Ba2BiLaO6 (C2/m, #12), (11-1) surface plane, top layer O, then LaBiO2, from the bulk band edges by HSE06 => ionization energy 5.73 eV
KS2Sm (R-3m, #166), (10-11) surface plane, top layer half a plane of K, then S, from the bulk band edges by HSE06 (remark: 4f levels left out) => ionization energy 5.20 eV
LaMnSbO6 (P312), (11-20) surface, ending in O over O and O, from the bulk band edges by r2SCAN+U => ionization energy 7.38 eV
MgHfO3 (R3c), (11-20) surface, ending in O over 2 O, from the bulk band edges by HSE06 => ionization energy 8.38 eV